{"compound": "V2ReSi6", "space_group": "C222", "method": "r2SCAN", "total magnetic moment per atom [μB per atom]": 0.0}
{"compound": "Zn3Se6O13", "space_group": "C2/c", "method": "r2SCAN", "density [g cm⁻³]": 4.46, "E_hull (compound itself excluded from the hull) [meV atom⁻¹]": 79, "atomisation energy per atom [eV atom⁻¹]": 3.50}
{"compound": "Ta2Ni3", "space_group": "P4/nmm", "method": "r²SCAN+rVV10", "total magnetic moment per atom [μB per atom]": 0.0}
{"compound": "LaCuSn3", "space_group": "I4mm", "method": "anisotropic Eliashberg theory in PBEsol", "anisotropic Eliashberg Tc [K]": 2.5}